Formula, Symmetry, System, Method, Remark, Result
amorphous MgSiO3, -, "reaction Si-O + H2 → Si-H + H-O of one molecule with one Si-O bond, at one 1.65 Å bond picked for a low transition state, with the attacked Si bonded to 4 O, and the leaving O to 1 Si and 2 Mg at angles of 93° and 113° to the bond, in the product", r2SCAN+rVV10, a learned potential made the glass; other bonds change too, distance from the attacked Si to the leaving O 2.93 Å; distance from the attacked Si to the molecule's attacking H 1.51 Å; distance from the molecule's attacking H to the transferred H 2.14 Å; distance from the leaving O to the transferred H 0.96 Å
tetragonal SrTiO3, I4/mcm, "Pt on Ti's site, charge -1, spin 1/2, about C1 symmetry, nucleus: O with 1 Ti at 1.92 Å, 1 Pt at 2.00 Å and 4 Sr at 2.62 to 2.90 Å, 2.0 Å from the atom with the most spin", r2SCAN on HSE06 geometries, some of the distortion may be the host's own, quadrupole coupling eQVzz/h of ¹⁷O -6.02 MHz; net spin on the atom (in its Voronoi cell) 0.009 electrons
diffusion of the pair of substitutional C and a vacancy on N sites along the Σ3 (111)[1-10] symmetric tilt grain boundary in rock-salt TiN, -, -, r²SCAN, not checked against measurements, segregation energy from the same defect in bulk TiN (negative if bound) -0.19 eV
Si-O bond hydrolysis of Si(OH)F2-OH with H3PO4 assistance in aqueous medium, -, "microsolvated by 3 extra waters, 1 mol/L etchant, associative route", ωB97M-V/SMD//B3LYP-D4, this method missed its lab check, gas-phase electronic part of the Gibbs energy barrier at 25 °C -42.5 kJ/mol; continuum solvation part of the Gibbs energy barrier at 25 °C 18.7 kJ/mol; zero-point part of the Gibbs energy barrier at 25 °C 4.9 kJ/mol; thermal enthalpy part of the Gibbs energy barrier at 25 °C -5.5 kJ/mol; entropic (-TΔS) part of the Gibbs energy barrier at 25 °C 64.3 kJ/mol
wurtzite GaN, P63mc, "Be on Ga's site next to P on N's site, charge 0, Cs symmetry, local vibrational mode: the highest of 6, mainly a stretch of P-Be, in a phonon gap", r²SCAN, -, "share of the mode's kinetic energy (on the defect's Be) 0.47; share of the mode's kinetic energy (on an N 1.74 Å from the defect's Be, the higher in share of 2 such) 0.11; share of the mode's kinetic energy (on an N 1.74 Å from the defect's Be, the lower in share of 2 such) 0.08; share of the mode's kinetic energy (on an N 1.73 Å from the defect's Be) 0.07; share of the mode's kinetic energy (on a P 2.22 Å from the defect's Be) 0.07; angle of the motion from the c axis (for the defect's Be) 69 degrees"
HfSiO4 (hafnium(IV) silicate), "I41/amd, No. 141", "Ge_{Hf}, charge +1, spin 1/2, about C1 symmetry, nucleus: O with 1 Si at 1.64 Å and 2 Hf at 2.15 to 2.24 Å, 2.53 Å from the atom with the most spin", r2SCAN on HSE06 geometries, in a test radical the isotropic part was over 25% off the all-electron value, isotropic ¹⁷O hyperfine coupling a -22.4 MHz; axial ¹⁷O hyperfine coupling b (A∥ = a + 2b) -21.3 MHz
BaZrO3 (barium zirconium oxide), "Pm-3m, No. 221", "cubic perovskite, uniaxial tensile stress along [100], all other stress components zero", r²SCAN, past the first instability in r2SCAN, volume change (at 5% tensile strain) 3.0 %; volume change (at 7.5% tensile strain) 4.5 %; volume change (at 10% tensile strain) 6.1 %; volume change (at 12.5% tensile strain) 7.8 %; volume change (at 15% tensile strain) 9.5 %; volume change (at 17.5% tensile strain) 11.2 %
Bi3SbTe6, "R-3m, No. 166", "Mo_{i}, ordered alloy, under the most favorable growth conditions for the defect, Δμ_Mo = -0.48 eV relative to the elemental phase", r2SCAN+rVV10 with HSE06 band edges, a lower state may be missing; the defect may not keep this charge in a larger cell; not checked against measurements, formation energy with Fermi level at valence band top (charge +5) 2.06 eV; formation energy with Fermi level at valence band top (charge +4) 1.53 eV; formation energy with Fermi level at valence band top (charge -1) 3.66 eV; formation energy with Fermi level at valence band top (charge -2) 4.63 eV; formation energy with Fermi level at valence band top (charge -3) 5.41 eV
decomposition of the PH adsorbate to H and P adatoms on rhodium (100), -, -, rev-vdW-DF2, this method missed its lab check; the saddle is mainly another motion than the bond's breaking, activation barrier from the adsorbed reactant 0.59 eV
clean Cu2O(111) slab, -, "surface O atom (bonded to 3 Cu, and to Hf of the adsorbate; 0.1 Å above the adsorbate-free surface's top heavy atom) beside reacted Hf(MeCp)2Me(OMe) (split into C13H17HfO (on O) and CH3 (on Cu)), adsorption density 0.81 nm⁻²", PBEsol ΔSCF on r2SCAN+rVV10 geometries, "its lab check passed, but had no case like this; another termination may be more stable; the surface is metastable, as it has a lower form; includes a rearrangement of the slab; other products may be lower", "core-level O 1s binding energy (from the vacuum level of the adsorbate-free surface, calibrated to one measured line) 536.32 eV; core-level O 1s binding-energy shift (relative to the substrate's own line) 0.31 eV"
monoclinic zirconium(IV) oxide, "P21/c, No. 14", "(C_{O}–Sr_{Zr}) defect complex, charge +1, spin 1/2, on the O site with 3 Zr at a mean 2.09 Å, about C1 symmetry, nucleus: O with 1 C at 1.35 Å, 2 Zr at 2.12 to 2.66 Å and 1 Sr at 2.34 Å, 1.35 Å from the atom with the most spin", DD-PBE0 on HSE06 geometries, this charge is never the stable one, isotropic ¹⁷O hyperfine coupling a -12.3 MHz; axial ¹⁷O hyperfine coupling b (A∥ = a + 2b) -18.2 MHz; quadrupole coupling eQVzz/h of ¹⁷O -7.49 MHz; net spin on the atom (in its Voronoi cell) 0.108 electrons
Si segregant at the N-terminated Ir(111)/WC-type TaN(0001) coincidence interface, -, "most stable solute position, Γ = 1/1.02 atoms/nm², 16:13 interface supercell, twisted by 13.9°, TaN lattice strained 2.7% and 2.7%", r²SCAN, "an idealized interface, with no sites tried inside the TaN", shortest Si-N distance from the solute 1.77 Å; shortest Si-Ir distance from the solute 2.37 Å; Bader charge of the Si solute 1.91 e; Voronoi volume of the Si solute 14.4 Å³
amorphous ternary oxide containing indium and zinc in a mole ratio of 5 to 1, -, "O atom (bonded to 1 In and 3 Zn; 3.53 Å from the defect) at an O vacancy (charge +2; the missing O was bonded to 1 In and 2 Zn; nearest metals In at 2.2 Å, Zn at 2.3 Å, Zn at 2.5 Å, In at 3.2 Å and In at 3.7 Å)", r²SCAN, such values missed their lab check; a learned potential made the glass, quadrupole coupling C_Q of ¹⁷O -3.13 MHz; field-gradient asymmetry η 0.75
Sr-substituted polar orthorhombic HfO2 with Sr on 6.25% of cation sites and 3.12% of the O sites vacant to compensate it, -, "biaxially strained (0%) (111) film, single Hf30Sr2O62 SQS, coherent polarization reversal, O-crossing path through Pbcm (cation planes traversed)", r²SCAN, the same calculation in r2SCAN+rVV10 missed its lab check; real films switch at far lower fields, intrinsic coercive field from the path's steepest slope (forward) 19.8 MV/cm; intrinsic coercive field from the path's steepest slope (backward) 18.9 MV/cm
amorphous In-Ga oxide (In:Ga = 2:1), -, "O atom (neighbours In at 2.06 Å (which has 6 O), In at 2.11 Å (5 O), In at 2.13 Å (7 O)), defect-free, quenched sample 3", HSE06 ΔSCF on r2SCAN geometries, not checked against measurements; a learned potential made the glass, core-level O 1s binding-energy shift (relative to its element's mean in the defect-free film) -0.71 eV
unsupported 6-cation-layer ZrO2 (-111) slab cleaved from the monoclinic P21/c phase, -, "p(2×1), clean surfaces, 1 Si on Zr sites per 89 Å², dopants in the central layers", r2SCAN on r2SCAN+rVV10 geometries, not checked against measurements, solution energy (taking up α-cristobalite and giving off monoclinic ZrO2) 2.222 eV per Si; magnitude of the change on doping in the vacuum-level step 0.19 eV
the intermediate in the aqueous cleavage of the Si-O bond of Si(OSiH3)2(NH2)-OSiH3 (a cluster model of silicon oxynitride) by H3PO4, -, "3 further explicit waters, etchant at 1 mol/L, associative path; at this point: adduct", ωB97M-V/SMD//B3LYP-D4, -, Si-O Wiberg bond order (bond to the leaving group) 0.70; intrinsic atomic orbital charge on the central Si 1.87 e; intrinsic atomic orbital charge on the leaving O -1.02 e
amorphous ternary oxide containing gallium and zinc in a mole ratio of 1 to 1, -, "Ga atom (neighbours O at 1.85, 1.89, 1.96 and 2.24 Å; H at 1.60 Å; nearest metal Ga at 2.89 Å; 1.6 Å from the defect) at an O vacancy holding one H (charge +1; as H on metal; the missing O was bonded to 2 Ga and 1 Zn; nearest metals Ga at 1.8 Å, Zn at 2.0 Å, Ga at 3.1 Å, Ga at 3.5 Å and Zn at 3.6 Å)", r²SCAN, such values missed their lab check; a learned potential made the glass, quadrupole coupling C_Q of ⁷¹Ga 20.3 MHz; field-gradient asymmetry η 0.60
amorphous InGaZnO4 with a low mass density of 4.75 g cm⁻³, -, hydroxyl's O at interstitial H (charge +1), HSE06 on r2SCAN geometries, such values missed their lab check; a learned potential made the glass; some sites aren't minima in HSE06; some sites include a lasting rearrangement of the glass, "size of the quadrupole coupling C_Q of ¹⁷O (mean over the 4 sites where it's bonded to 1 In, 1 Ga and 1 Zn) 5.83 MHz"
amorphous InGaZnO_x (In/Ga/Zn molar ratio 3/1/1), -, "O atom (bonded to 4 In; 3.51 Å from the defect) at an O vacancy holding one H (charge -1; as H on metal; the missing O was bonded to 4 In; nearest metals In at 2.2 Å, In at 2.3 Å, In at 2.5 Å, In at 2.6 Å and Ga at 3.5 Å)", HSE06 on r2SCAN geometries, "such values missed their lab check; a learned potential made the glass; it may ionize in a larger cell; metals trap two of the electrons, and in HSE06 such forms are almost never as stable as charge +1", quadrupole coupling C_Q of ¹⁷O 2.15 MHz
amorphous ternary oxide containing indium and zinc in a mole ratio of 1 to 2, -, "Zn atom (bonded to 5 O; 3.29 Å from the defect) at interstitial H (charge -1; as H on metal; nearest metals In at 1.9 Å, In at 2.0 Å, Zn at 2.8 Å, In at 2.9 Å and Zn at 3.1 Å)", LAK on r2SCAN geometries, such values missed their lab check; a learned potential made the glass; usually not the lowest form at this charge, quadrupole coupling C_Q of ⁶⁷Zn -34.8 MHz
[Ti(C6H5O)(OH)(H2O)4]²⁺ in aqueous solution, -, "octahedral, singlet, ligand bound by 1 phenolic O; ligand, in any protonation state: phenolate", ωB97M-V/SMD//B3LYP-D4 with no outer waters, -, HOMO energy -9.011 eV; LUMO energy (may be a diffuse state) -0.696 eV; continuum solvation energy -915.2 kJ/mol; dipole moment (about the center of mass) 20.16 D
the product complex of the gas-phase protolysis TaCp(CO)4 + CH3OH → Ta(CH3O)(CO)4 + CpH, -, singlet, PW6B95-D3(BJ)//ωB97X-D3(BJ), not checked against measurements, enthalpy at 298 K relative to the separated reactants 89.3 kJ/mol
clean (001) surface of anatase TiO2 with 5.5 O nm⁻² exchanged for F at a ratio of 2 F per O, -, "reaction O(surface) + 2 HF(g) → 2 F(surface) + H2O(g), 1.28 nm^2 surface supercell", r2SCAN+rVV10, not checked against measurements; the starting surface has a lower form, mean reaction energy (from zero up to this coverage) -2.07 eV; mean reaction energy (from 3.1 per nm² up to this coverage) -1.51 eV
H outdiffusion at Ir(211) (stepped surface), -, "θ_H = 15.1 nm⁻² (11 atoms/cell), least-bound atom, IS: lowest minimum at depth 2.15–4.3 Å, FS: lowest subsurface minimum at depth ≤ 2.15 Å, rest of the adlayer still adsorbed", r2SCAN+rVV10 on rescaled rev-vdW-DF2 geometries, "not checked against measurements; not the effective barrier, as the route passes a lower minimum that would trap the atom", energy of the saddle point relative to the starting site (without zero-point energy) 0.20 eV
α-cristobalite SiO2(101) with 4.9 single silanols per nm², -, "etch step (*O)ZrF3 + HF(g) → *OH + ZrF4(g) (HF breaking the last Zr-O back bond; once the site has reacted with 2 HF; Zr in place of the reacting Si atom; the site also has a dative bond to *OH), 1.63 nm² cell", r2SCAN+rVV10, this method missed its lab check on barriers; the saddle may be that of another motion, "activation barrier (from the adsorbed state) 0.64 eV; transition-state energy (relative to the separated reactants) 0.04 eV; reverse barrier (from an intermediate) 0.89 eV; overall barrier (largest rise from any state to a later one, desorption included) 1.76 eV"
HfO2 (hafnium(IV) oxide), "Pca21, No. 29", "(Sc_{Hf}–Zr_{Hf}) defect complex, charge 0, spin 1/2, about C1 symmetry, nucleus: O with 3 Hf at 2.02 to 2.21 Å, 2.59 Å from the atom with the most spin", PBEsol on HSE06 geometries, the electron may be partly the host's own, isotropic ¹⁷O hyperfine coupling a -8.79 MHz; axial ¹⁷O hyperfine coupling b (A∥ = a + 2b) -18.0 MHz; quadrupole coupling eQVzz/h of ¹⁷O 1.78 MHz; net spin on the atom (in its Voronoi cell) 0.115 electrons
4H-SiC, P63mc, "Os on Si's site, 4H polytype, charge +1, spin 1/2, on the quasi-cubic site of Si, about Cs symmetry, nucleus: Os with 4 C at 1.95 to 1.98 Å, part of the defect and with the most spin", DD-PBE0 on HSE06 geometries, -, net spin on the atom (in its Voronoi cell) 0.631 electrons
RhSi, Pnma, "dissolved Au, rich limits set by the pure elements or spontaneous vacancies, ignoring other compounds", RPBE on r2SCAN geometries, the same calculation in r2SCAN missed its lab check; this route is in doubt, "equilibrium activation energy of diffusion by Rh vacancies, from its most stable site (Rh-rich) 5.33 eV; equilibrium activation energy of diffusion by Rh vacancies, from its most stable site (Si-rich) 3.61 eV"
ZnO (zinc monoxide), -, "Ir_{Zn}, total magnetic moment 0 μB for q = +3 and 1 μB for q = +2", HISS, such values missed their lab check, vertical emission energy if radiative (electron capture at charge +3) 1.10 eV; vertical photoionization energy (hole release from charge +3) 2.36 eV
amorphous ternary oxide containing indium and gallium in a mole ratio of 1 to 5, -, "Ga atom (neighbours O at 1.90, 1.90, 1.95 and 2.05 Å; H at 1.66 Å; nearest metal Ga at 2.86 Å; 1.66 Å from the defect) at an O vacancy holding two H (charge 0; as two H on metals; the missing O was bonded to 3 Ga; nearest metals Ga at 2.0 Å, Ga at 2.1 Å, Ga at 2.5 Å, Ga at 3.4 Å and In at 3.5 Å)", r²SCAN, "such values missed their lab check; a learned potential made the glass; the sign means little, as η is near 1", quadrupole coupling C_Q of ⁷¹Ga 10.5 MHz; field-gradient asymmetry η 0.99
interstitial molecular O2 in amorphous gallium zinc oxide (Ga:Zn = 2:1), -, -, r²SCAN, "a learned potential made the glass; not checked against measurements, and a related check on crystals missed", standard deviation over sites beside voids of the transition level (0/-2) 0.30 eV; standard deviation over sites beside voids of the transition level (0/-1) 0.39 eV; standard deviation over sites beside voids of the transition level (-1/-2) 0.30 eV